DFT results

crystal	symmetry	system	theory	remark	result
rhombohedral perovskite LAO	-	Mg-N pair (Mg_Al–N_O), charge +4, C1 symmetry, atom: the defect's N, with 2 O and 2 La as neighbours	r2SCAN meta-GGA	-	Einstein wavenumber ν̃_E in the stiffest direction with the remaining atoms held fixed 927 cm⁻¹; Einstein wavenumber along the intermediate principal axis (all other atoms fixed) 877 cm⁻¹; Einstein-oscillator wavenumber ν̃_E for one atom vibrating along its axis of smallest force constant in an otherwise rigid lattice 546 cm⁻¹
hexagonal gallium(III) nitride	-	As-F pair (As_N–F_N), charge +2, Cs symmetry, atom: the defect's F, with 4 Ga as neighbours	RPBE at r2SCAN's lattice	-	highest single-atom vibrational wavenumber in a 72-site cell with one k-point and all other atoms frozen 275 cm⁻¹
4H-silicon carbide	-	Ga-S pair (Ga_Si–S_C), 4H polytype, charge +1, Cs symmetry, atom: the defect's S, with 3 Si and 1 Ga as neighbours	PBEsol at r2SCAN's lattice	-	Einstein wavenumber ν̃_E in the stiffest direction with the remaining atoms held fixed 415 cm⁻¹
2H-MoS2	P63/mmc	C on S's site, 2H polytype, at the measured lattice, charge -1, C3v symmetry, atom: the defect's C, with 3 Mo as neighbours	r2SCAN meta-GGA	-	Einstein wavenumber ν̃_E in the stiffest direction with the remaining atoms held fixed 576 cm⁻¹; Einstein wavenumber along the intermediate principal axis (all other atoms fixed) 570 cm⁻¹; Einstein-oscillator wavenumber ν̃_E for one atom vibrating along its axis of smallest force constant in an otherwise rigid lattice 560 cm⁻¹
wurtzite AlN	P63mc	N on Al's site, charge +3, Cs symmetry, atom: the defect's N, with 3 N as neighbours	r2SCAN meta-GGA	-	Einstein wavenumber ν̃_E in the stiffest direction with the remaining atoms held fixed 951 cm⁻¹; Einstein wavenumber along the intermediate principal axis (all other atoms fixed) 868 cm⁻¹; Einstein-oscillator wavenumber ν̃_E for one atom vibrating along its axis of smallest force constant in an otherwise rigid lattice 675 cm⁻¹
theta-aluminum oxide	-	Si-Si pair (Si_Al–Si_Al), charge 0, Cs symmetry, atom: the other of the defect's two Si, with 4 O and 1 Si as neighbours	HSE06 at r2SCAN's lattice	-	Einstein wavenumber ν̃_E in the stiffest direction with the remaining atoms held fixed 562 cm⁻¹
wurtzite zinc(II) oxide	-	Cu-Li pair (Cu_Zn–Li_i), charge 0, Cs symmetry, atom: the defect's Li, with 4 O, 1 Cu and 3 Zn as neighbours	r2SCAN meta-GGA	-	Einstein wavenumber ν̃_E in the stiffest direction with the remaining atoms held fixed 587 cm⁻¹; Einstein wavenumber along the intermediate principal axis (all other atoms fixed) 556 cm⁻¹; Einstein-oscillator wavenumber ν̃_E for one atom vibrating along its axis of smallest force constant in an otherwise rigid lattice 376 cm⁻¹
zinc blende aluminum arsenide	F-43m	As-site C, charge -1, Td symmetry, atom: the defect's C, with 4 Al as neighbours	r2SCAN meta-GGA	-	Einstein wavenumber ν̃_E in the stiffest direction with the remaining atoms held fixed 567 cm⁻¹; Einstein wavenumber along the intermediate principal axis (all other atoms fixed) 567 cm⁻¹; Einstein-oscillator wavenumber ν̃_E for one atom vibrating along its axis of smallest force constant in an otherwise rigid lattice 567 cm⁻¹
HfZrO4	Pc	Mg on Hf's site next to N on O's site, polar orthorhombic phase, Hf and Zr in alternate (001) planes, charge +3, at a 3-fold site of O, C1 symmetry, atom: the defect's N, with 2 O, 1 Hf and 1 Mg as neighbours	r2SCAN meta-GGA	-	Einstein wavenumber ν̃_E in the stiffest direction with the remaining atoms held fixed 1040 cm⁻¹; Einstein wavenumber along the intermediate principal axis (all other atoms fixed) 999 cm⁻¹; Einstein-oscillator wavenumber ν̃_E for one atom vibrating along its axis of smallest force constant in an otherwise rigid lattice 437 cm⁻¹
hexagonal lanthana	P-3m1	Al-Zr pair (Al_La–Zr_La), charge -1, C1 symmetry, atom: the defect's Al, with 4 O, 1 Zr and 1 La as neighbours	r2SCAN meta-GGA	-	Einstein wavenumber ν̃_E in the stiffest direction with the remaining atoms held fixed 539 cm⁻¹; Einstein wavenumber along the intermediate principal axis (all other atoms fixed) 512 cm⁻¹; Einstein-oscillator wavenumber ν̃_E for one atom vibrating along its axis of smallest force constant in an otherwise rigid lattice 437 cm⁻¹
carbon	Fd-3m	substitutional F dopant, charge -1, C3v symmetry, atom: the defect's F, with 1 C as neighbours	PBEsol at r2SCAN's lattice	-	Einstein wavenumber ν̃_E in the stiffest direction with the remaining atoms held fixed 780 cm⁻¹
cubic scandia	-	Al-vacancy pair (Al_Sc–V_O), charge +1, C1 symmetry, atom: the defect's Al, with 5 O as neighbours	HSE06 at r2SCAN's lattice	-	Einstein wavenumber ν̃_E in the stiffest direction with the remaining atoms held fixed 428 cm⁻¹
β-gallium(III) oxide	C2/m	Al-O pair (Al_Ga–O_i), charge 0, at a 6-fold site of Ga and a 3-fold site of O, C1 symmetry, atom: the defect's O, with 1 O and 1 Ga as neighbours	r2SCAN meta-GGA	-	Einstein wavenumber ν̃_E in the stiffest direction with the remaining atoms held fixed 752 cm⁻¹; Einstein wavenumber along the intermediate principal axis (all other atoms fixed) 450 cm⁻¹; Einstein-oscillator wavenumber ν̃_E for one atom vibrating along its axis of smallest force constant in an otherwise rigid lattice 238 cm⁻¹
argutite (germania)	-	Al-N pair (Al_Ge–N_O), charge +4, C1 symmetry, atom: the defect's Al, with 4 O as neighbours	r2SCAN meta-GGA	the defect has a further local mode, which wasn't calculated; further local modes may be missing	Einstein wavenumber ν̃_E in the stiffest direction with the remaining atoms held fixed 657 cm⁻¹; Einstein wavenumber along the intermediate principal axis (all other atoms fixed) 560 cm⁻¹; Einstein-oscillator wavenumber ν̃_E for one atom vibrating along its axis of smallest force constant in an otherwise rigid lattice 392 cm⁻¹
hafnon (hafnium orthosilicate)	-	P-Y pair (P_Si–Y_Hf), charge -2, C1 symmetry, atom: the defect's P, with 3 O and 1 Si as neighbours	r2SCAN meta-GGA	-	Einstein wavenumber ν̃_E in the stiffest direction with the remaining atoms held fixed 741 cm⁻¹; Einstein wavenumber along the intermediate principal axis (all other atoms fixed) 607 cm⁻¹; Einstein-oscillator wavenumber ν̃_E for one atom vibrating along its axis of smallest force constant in an otherwise rigid lattice 575 cm⁻¹
polar orthorhombic hafnia	Pca2_1	Hf-site Si, charge 0, C1 symmetry, atom: the defect's Si, with 6 O as neighbours	r2SCAN meta-GGA	-	Einstein wavenumber ν̃_E in the stiffest direction with the remaining atoms held fixed 484 cm⁻¹; Einstein wavenumber along the intermediate principal axis (all other atoms fixed) 443 cm⁻¹; Einstein-oscillator wavenumber ν̃_E for one atom vibrating along its axis of smallest force constant in an otherwise rigid lattice 398 cm⁻¹; highest single-atom vibrational wavenumber in a 96-site cell with one k-point and all other atoms frozen 499 cm⁻¹
monoclinic ZrO2	P21/c	C on O's site next to Si on Zr's site, charge -2, at a 4-fold site of O, C1 symmetry, atom: the defect's C, with 1 Si, 3 Zr and 3 O as neighbours	r2SCAN meta-GGA	the structure may be metastable in r2SCAN	Einstein wavenumber ν̃_E in the stiffest direction with the remaining atoms held fixed 776 cm⁻¹; Einstein wavenumber along the intermediate principal axis (all other atoms fixed) 608 cm⁻¹; Einstein-oscillator wavenumber ν̃_E for one atom vibrating along its axis of smallest force constant in an otherwise rigid lattice 556 cm⁻¹